{"compound": "Sc5S2(110) slab", "space_group": "No. 15", "system": "11.0 Å slab", "method": "r²SCAN+D3(BJ)", "electron work function [eV]": 3.2}
{"compound": "Rh5Cu", "space_group": "No. 12", "method": "BLYP", "DOS within ~0.2 eV of EF [states/eV per atom]": 1.593}
{"compound": "Nb2Pt", "space_group": "No. 12", "method": "r²SCAN", "DOS within ~0.4 eV of EF [states/eV per atom]": 0.737}
{"compound": "Pd2AgSb", "space_group": "No. 225", "method": "r²SCAN", "formation energy per atom [eV atom⁻¹]": -0.3}